BaCuTiS3 (No. 63); DFT (r2SCAN); formation enthalpy: -1.6 eV atom⁻¹
silver iron sulfide (AgFeS2) (No. 122); r²SCAN+rVV10; formation enthalpy: -0.4 eV atom⁻¹
Li4BaTe3 (No. 123); DFT (r2SCAN); formation enthalpy: -1.4 eV atom⁻¹
Ba2PH (No. 166); r²SCAN+rVV10; formation enthalpy: -1.0 eV atom⁻¹
MgZrF6 (R-3); DFT (r2SCAN); formation enthalpy: -4.0 eV atom⁻¹
Cu3Ga (No. 221); DFT (r2SCAN); formation enthalpy: -0.1 eV atom⁻¹
Na2FeScO4 (No. 10); r²SCAN+U; formation enthalpy: -2.5 eV atom⁻¹
La2CuAu2Al5 (No. 72); DFT (r2SCAN); formation enthalpy: -0.7 eV atom⁻¹
rock-salt yttrium mononitride (No. 225); hybrid DFT (HSE06); formation enthalpy: -1.8 eV atom⁻¹; vs observed: formation enthalpy = -71.5 kcal/mol (fcc, 298 K)
Sr2CoFeO6 (No. 166); DFT (r2SCAN); formation enthalpy: -2.2 eV atom⁻¹
BaYCu2Ge2 (P-3m1); DFT (r2SCAN); formation enthalpy: -0.6 eV atom⁻¹
ZrNbO4F (P2221); DFT (r2SCAN); formation enthalpy: -3.3 eV atom⁻¹
HfMnGe (P-62m); DFT (r2SCAN); formation enthalpy: -0.6 eV atom⁻¹
KSbSe2S (No. 4); r²SCAN+rVV10; formation enthalpy: -0.6 eV atom⁻¹
Rh2MnGe (No. 139); DFT-PBE; formation enthalpy: -0.4 eV atom⁻¹
NaNi4Sb2 (No. 166); DFT (r2SCAN); formation enthalpy: -0.2 eV atom⁻¹
BaNb2O6 (P63/mcm); DFT (r2SCAN); formation enthalpy: -3.1 eV atom⁻¹
LaNbO4 (I41/a); DFT (r2SCAN); formation enthalpy: -3.4 eV atom⁻¹
Zn2Mn3O5 (Cm); r²SCAN+U; formation enthalpy: -1.9 eV atom⁻¹
CsAgO (No. 139); r²SCAN+rVV10; formation enthalpy: -0.9 eV atom⁻¹
LaPdCd2 (Cmcm); DFT-PBE; formation enthalpy: -0.6 eV atom⁻¹
SrYCuCoO5 (No. 99); r²SCAN+rVV10; formation enthalpy: -2.3 eV atom⁻¹
LaYOs4B4 (No. 22); DFT (r2SCAN); formation enthalpy: -0.5 eV atom⁻¹
ZrVAs (I4/mmm); DFT-PBE; formation enthalpy: -0.9 eV atom⁻¹